GLLB-SC gives GeSi2O6 (C222) a calculated E_gap of 8.22 eV.